4H-SiC, platinum interstitial, 4H, charge q = 0, isotropic average by PBEsol (partly with r2SCAN force constants) + T-matrix and Boltzmann transport (remark: the same calculation in r2SCAN missed its lab check; from a small supercell, whose images affect the defect strongly) → lattice thermal conductivity (LTC) with 1 × 10^17 defects/cm^3 at T = 300 K 419 W/(m K), 300 K lattice thermal conductivity at a defect density of 1E18 cm-3 377 W/(m K), κ_lat(300 K) at a defect concentration of 1×10¹⁹ cm⁻³ 245 W/(m K), kph (300 K, defect conc. 1e20 cm⁻³) 91.4 W/(m K)
sphalerite ZnSe, vacancy on the Zn sublattice, charge state -2, free-carrier scattering neglected by PBEsol (partly with r2SCAN force constants) + T-matrix and Boltzmann transport (remark: the same calculation in r2SCAN missed its lab check on dopants that give free carriers; the defect's scattering is probably a little low; a lower structure may have been missed; this charge state may not be the stable one) → lattice thermal conductivity (LTC) with 1 × 10^17 defects/cm^3 at T = 300 K 18.1 W/(m K), 300 K lattice thermal conductivity at a defect density of 1E18 cm-3 17.9 W/(m K), κ_lat(300 K) at a defect concentration of 1×10¹⁹ cm⁻³ 16.5 W/(m K), kph (300 K, defect conc. 1e20 cm⁻³) 10.9 W/(m K), phonon thermal conductivity at 300 K and a defect density of 1 × 10²¹ cm⁻³ 4.53 W/(m K)
zinc-blende AlP, lanthanum substitutional on aluminum, electrically neutral, 1x10^20 defects/cc by r2SCAN + T-matrix and Boltzmann transport (remark: this method missed its lab check) → phonon thermal conductivity at 300 K with the defect's mass mismatch but unchanged force constants 43.9 W/(m K), phonon thermal conductivity at 300 K with defect-induced force-constant changes but no mass difference 42.3 W/(m K)
cubic AlSb, nitrogen substitutional on antimony, q = -1, S = 1/2, n_def = 1 × 10²⁰ cm⁻³, no scattering by free electrons or holes by PBEsol (partly with r2SCAN force constants) + T-matrix and Boltzmann transport (remark: the same calculation in r2SCAN missed its lab check on dopants that give free carriers; the defect's scattering is probably a little low; leaves out scattering by the defect's spin or reorientation) → phonon thermal conductivity at 300 K with defect-induced force-constant changes but no mass difference 22.1 W/(m K)
periclase (MgO), bismuth substitutional on magnesium, [defect] = 1×10²⁰ cm⁻³, q = +3, ignoring scattering from mobile carriers by PBEsol (partly with r2SCAN force constants) + T-matrix and Boltzmann transport (remark: the same calculation in r2SCAN missed its lab check on dopants that give free carriers; the defect's scattering is probably a little low) → 300 K lattice thermal conductivity with phonon MFPs boundary-limited to 20 nm 14.8 W/(m K), 300 K lattice thermal conductivity with phonon MFPs boundary-limited to 100 nm 21.2 W/(m K), 300 K lattice thermal conductivity with phonon MFPs boundary-limited to 1000 nm 26.3 W/(m K)
alpha-Al2O3 [No. 167], nickel interstitial, electrically neutral, 1x10^20 defects/cc by PBEsol (partly with r2SCAN force constants) + T-matrix and Boltzmann transport (remark: the same calculation in r2SCAN missed its lab check) → phonon thermal conductivity normal to the c-axis at 300 K 23.6 W/(m K), κL ∥ c at 300 K 24.9 W/(m K)
wurtzite BeO [P63mc], As on O's site, neutral, 1 unpaired electron, 1e20 defects/cm³, averaged over directions by r2SCAN + T-matrix and Boltzmann transport (remark: this method missed its lab check; leaves out scattering by the defect's spin or reorientation) → 300 K lattice thermal conductivity with phonon MFPs boundary-limited to 20 nm 37.1 W/(m K), 300 K lattice thermal conductivity with phonon MFPs boundary-limited to 100 nm 67.7 W/(m K), 300 K lattice thermal conductivity with phonon MFPs boundary-limited to 1000 nm 93.4 W/(m K)
alpha-Ga2O3, tungsten substitutional on gallium, [defect] = 1×10²⁰ cm⁻³, q = +3, ignoring scattering from mobile carriers by r2SCAN + T-matrix and Boltzmann transport (remark: this method missed its lab check on dopants that give free carriers; the defect's scattering is probably a little low) → phonon thermal conductivity normal to the c-axis at 300 K 11.9 W/(m K), κL ∥ c at 300 K 13.0 W/(m K)
zinc indium gallium oxide (ZnInGaO4) [No. 160], aluminum interstitial, ordered approximant, net defect charge +3 e, 1×10²⁶ defects/m³, e-ph scattering omitted by PBEsol (partly with r2SCAN force constants) + T-matrix and Boltzmann transport (remark: the same calculation in r2SCAN missed its lab check on dopants that give free carriers; the defect's scattering is probably a little low; the real, disordered material conducts heat much less well) → phonon thermal conductivity normal to the c-axis at 300 K 15.4 W/(m K), κL ∥ c at 300 K 11.4 W/(m K)
baddeleyite (ZrO2), vacancy on the O sublattice, threefold-coordinated O site, neutral charge state, defect concentration 1×10²⁰ cm⁻³, directionally averaged by PBEsol (partly with r2SCAN force constants) + T-matrix and Boltzmann transport (remark: the same calculation in r2SCAN missed its lab check; the change in the bonds probably reaches beyond the atoms calculated; the host's anharmonic force constants fit less well than usual; a lower structure may have been missed; this charge state may not be the stable one) → 300 K lattice thermal conductivity with phonon MFPs boundary-limited to 20 nm 4.78 W/(m K), 300 K lattice thermal conductivity with phonon MFPs boundary-limited to 100 nm 6.84 W/(m K), 300 K lattice thermal conductivity with phonon MFPs boundary-limited to 1000 nm 8.87 W/(m K)
cubic In2O3, platinum substitutional on indium, In site (S6), charge +2, total moment 1 μB, without free-carrier scattering by HSE06 (partly with r2SCAN force constants) + T-matrix and Boltzmann transport (remark: the same calculation in r2SCAN missed its lab check on dopants that give free carriers; the defect's scattering is probably a little low; leaves out scattering by the defect's spin or reorientation) → lattice thermal conductivity (LTC) with 1 × 10^17 defects/cm^3 at T = 300 K 12.8 W/(m K), 300 K lattice thermal conductivity at a defect density of 1E18 cm-3 12.7 W/(m K), κ_lat(300 K) at a defect concentration of 1×10¹⁹ cm⁻³ 12.6 W/(m K), kph (300 K, defect conc. 1e20 cm⁻³) 11.5 W/(m K), phonon thermal conductivity at 300 K and a defect density of 1 × 10²¹ cm⁻³ 7.71 W/(m K)
zinc-blende InP, chlorine substitutional on phosphorus, 1×10²⁰ cm⁻³ neutral defects, chlorine relaxed off-site into a vacancy–interstitial-like configuration by PBEsol (partly with r2SCAN force constants) + T-matrix and Boltzmann transport (remark: the same calculation in r2SCAN missed its lab check; rough, as an atom is too loosely held to be harmonic) → 300 K lattice thermal conductivity with phonon MFPs boundary-limited to 20 nm 2.80 W/(m K), 300 K lattice thermal conductivity with phonon MFPs boundary-limited to 100 nm 4.73 W/(m K), 300 K lattice thermal conductivity with phonon MFPs boundary-limited to 1000 nm 6.92 W/(m K)
wurtzite ZnO [No. 186], palladium substitutional on zinc, defects with charge +1 and 3 unpaired electrons, no phonon scattering by free carriers, mean over crystal directions by PBEsol (partly with r2SCAN force constants) + T-matrix and Boltzmann transport (remark: the same calculation in r2SCAN missed its lab check on dopants that give free carriers; the defect's scattering is probably a little low; leaves out scattering by the defect's spin or reorientation) → lattice thermal conductivity (LTC) with 1 × 10^17 defects/cm^3 at T = 300 K 46.3 W/(m K), 300 K lattice thermal conductivity at a defect density of 1E18 cm-3 45.8 W/(m K), κ_lat(300 K) at a defect concentration of 1×10¹⁹ cm⁻³ 42.2 W/(m K), kph (300 K, defect conc. 1e20 cm⁻³) 30.2 W/(m K), phonon thermal conductivity at 300 K and a defect density of 1 × 10²¹ cm⁻³ 13.9 W/(m K)